At the PBEsol level, a random distribution of copper vacancies in copper dialuminide (CuAl2) [I4/mcm] (6.2 per 100 lattice sites, or 19% of the Cu sites) shows a root-mean-square displacement of atoms from their ideal lattice positions of 0.07 Å and a largest principal strain against the perfect crystal at equal volume (in any cell, uncertain by up to 2 points) of 1.4 %.

According to r2SCAN+rVV10, the reaction RuO4 → RuO3* + O* at a full inhibitor layer of iodoethane (bound by EtI → C2H4* + I* + ½ H2; 2.5 per nm²) on clean Ru(0001) (1.57 nm² cell) (remark: not checked against measurements; the inhibitors move aside, over an unknown barrier) has a reaction energy to the adsorbed products, relative to the separated reactants of -4.25 eV.

According to r2SCAN+rVV10, a Ga atom (in C6H19GaHfN3O2; bonded to 2 O, and to 2 O of the surface) of the adsorbed product of the step Ga-O-H* + Hf(NMe2)4 → Ga-O-Hf(NMe2)3* + HNMe2 (earlier: GaMe3 binds at O-H and loses Me as CH4, then H2O replaces the grafted group's Me with OH, releasing CH4 (twice)) on α-cristobalite SiO2(101) with 4.9 Q³ silanols/nm² (coverage 0.61 per nm²) (remark: the product may have lower forms) has a shortest Ga–O bond length of 1.77 Å, a longest Ga–O bond of 1.80 Å, a minimum adsorbate–substrate bond length d(Ga–O) of 1.80 Å, a longest Ga–O bond length to the surface of 2.03 Å and a vertical offset Δz from the highest non-H atom of the pre-adsorption surface of 0.8 Å.

According to r2SCAN+rVV10, the reaction NH2* + H2S → SH* + NH3 (surface group's replacement) on NH2- and H-covered GaN(10-10), each outermost Ga bearing one NH2 and each outermost N one H (0.99 nm² cell) (remark: the saddle covers only a later part of the step) has a d(H–N) at the TS (bond formed) of 1.01 Å, a d(Ga–S) at the TS (bond formed) of 2.52 Å, a R(S-H) in the transition-state geometry, bond broken of 2.52 Å, a R(Ga-N) in the transition-state geometry, bond broken of 2.47 Å and a lower bound on ν‡ (imaginary mode, absolute value) of 134 cm^-1.

At the r2SCAN level, Ti at the coincidence-site interface formed by Ru(0001) and WC-structure TaN(0001) with Ta termination (one solute atom per 1.01 nm², matched at 16:13 surface cells, rotated by 13.9°, TaN strained by 2.2% and 2.2%) (remark: not checked against measurements; an idealized interface, with no sites tried inside the TaN; the host has moments that may be an artifact; the conductor would break within itself first) shows an E_seg,FS (solute, bulk Ru substitutional site to Ru fracture surface, negative if bound) of -0.60 eV.

According to r2SCAN on r2SCAN+rVV10 geometries, a surface O atom (bonded to Ga and In, and to Zn of the adsorbate; 1.1 Å below the adsorbate-free surface's top heavy atom; one of 2 alike) beside reacted ZnMe2 (split into CH3Zn (on O) and CH3 (on In)) on clean amorphous InGaZnO4 surface (coverage 0.86 per nm²) (remark: one small patch, and a learned potential made the glass; other products may be lower) has a ground-state partial charge on O from Bader analysis of -1.27 e and a Bader charge on O in the core-hole state, including the charge of the hole of -0.78 e.

At the PBEsol level, carbon at the coincidence-lattice interface of rhodium (111) with the (0001) face of β-phase Si3N4 (one solute atom per 1.56 nm², matched at 25:3 surface cells, rotated by 30°, Si3N4 strained by 2% and 2%) (remark: the same calculation in r2SCAN missed its lab check; an idealized interface, with no sites tried inside the Si3N4) shows a Rice-Wang strengthening energy per solute atom (positive = strengthening, negative = embrittling), solute remaining on the Rh surface of 0.17 eV.

At the binary-encounter-Bethe (BEB) theory on Hartree-Fock orbitals with an ωB97M-V threshold level, gaseous Ru(allyl)Cl(CO) (name: (allyl)(carbonyl)chlororuthenium) (remark: not checked against measurements; Hartree-Fock's electronic state may differ from DFT's) shows a Maxwellian electron-impact ionization rate coefficient at T_e = 2 eV of 4.9e-16 m³/s, a Maxwellian electron-impact ionization rate coefficient at T_e = 3 eV of 3.7e-15 m³/s, a Maxwellian electron-impact ionization rate coefficient at T_e = 5 eV of 2.3e-14 m³/s and a Maxwellian electron-impact ionization rate coefficient at T_e = 10 eV of 1.2e-13 m³/s.

At the ωB97M-V/SMD//B3LYP-D4 level, the transition state in the aqueous cleavage of the Ga-O bond of Ga(OH)F(H2O)-OGa(OH)2(H2O) (a cluster model of Ga2O3) by acid hydrolysis with H3O⁺ (3 further explicit waters, etchant at 1 mol/L, hydrolysis; at this point: Ga-O breaks) shows a Wiberg bond order between the central Ga and the leaving O of 0.11, a q_IAO(central Ga) of 1.45 e and an IAO partial charge of the leaving oxygen atom of -0.84 e.

At the RPBE + harmonic transition-state theory on rescaled rev-vdW-DF2 geometries and vibrations level, F in-diffusion at Si-terminated Mo3Si(110) (1.5 F atoms/nm², from its most stable site on the surface to that up to 2.15 Å deep) (remark: not checked against measurements; the saddle leads to a state with a displaced host atom) shows a log₁₀(k/s⁻¹) at 200 °C of -47.5, a log₁₀(k/s⁻¹) at 300 °C of -37.0 and a log₁₀(k/s⁻¹) at 400 °C of -29.7.

According to PBEsol on rescaled r2SCAN geometries, cleavage along the (311) plane of copper (Cu) [Fm-3m] (cut between atomic planes 1.08 Å apart) (remark: not checked against measurements) has a relaxed work of separation W_sep in the 1×1 surface cell (both surfaces combined) of 3.87 J/m², an unrelaxed work of separation (both surfaces combined) of 3.98 J/m² and a critical stress σ_c for rigid cleavage, estimated at the r²SCAN peak-stress opening of 24.4 GPa.

At the DD-PBE0 on HSE06 geometries level, O on N's site in Si2N2O [Cmc21] (charge -2, spin 1/2, about C1 symmetry, nucleus: Si with 2 O at 1.71 to 1.75 Å and 2 N at 1.75 to 1.81 Å, 2.83 Å from the atom with the most spin) (remark: this charge is never the stable one) shows a N↑ − N↓ in the atom's Voronoi cell of 0.188 electrons.

At the ωB97X-D3(BJ) level, gaseous Co(PF3)2⁻ (singlet, anion of: bis(trifluorophosphine)cobalt) (remark: a ground state's spin is unsure) shows a stockholder (Hirshfeld) charge on Co of -0.23 e and a Hirshfeld charge on each trifluorophosphine ligand of -0.39 e.

According to r2SCAN+rVV10//rev-vdW-DF2, H2_ads → 2 H_ads on Rh(111) (preadsorbed Cp, 2.5 nm⁻²) (1.57 nm² cell) (remark: the same calculation in rev-vdW-DF2 missed its lab check on clean surfaces' barriers; the slab's lower magnetic state isn't used; the clean surface's cell may differ in width; the top lies below the separated reactants or products) has a transition-state destabilization relative to the clean surface, both energies referenced to the gas (positive = less stable) of 0.22 eV.

At the BEEF-vdW on rescaled rev-vdW-DF2 geometries level, Pd-doped Mo(110) (one substitutional Pd in the topmost layer) (remark: the same calculation in rev-vdW-DF2 missed its lab check on pure metals) shows a ΔE_sub (Pd from Pd(s), Mo to Mo(s)) of -0.44 eV and a ΔE_seg (this site minus the equivalent site at 4.4 Å depth) of -1.38 eV.

At the r2SCAN level, a Zn atom (bonded to 4 O; to 5 O without the defect; 2.94 Å from the defect) at interstitial H (charge -1; as H on metal; nearest metals Ga at 1.6 Å, Ga at 2.1 Å, Zn at 2.9 Å, Ga at 3.2 Å and Ga at 3.2 Å) in amorphous oxide with a metal composition of In:Ga:Zn = 2:1:2 (remark: such values missed their lab check; a learned potential made the glass; usually not the lowest form at this charge) shows a nuclear quadrupole coupling constant C_Q of ⁶⁷Zn of 14.2 MHz and a η_Q of 0.78.